{"formula": "a-InGaZnO4 at a low density of 5.53 g/cm³", "case": "In atom (bonded to 5 O at 2.01 to 2.32 Å), undefected host, quenched structure no. 4", "xc": "r2SCAN with semicore states", "remark": "such values missed their lab check, which had only other elements; a learned potential made the glass; the sign means little, as η is near 1", "quadrupole coupling C_Q of ¹¹⁵In [MHz]": 304}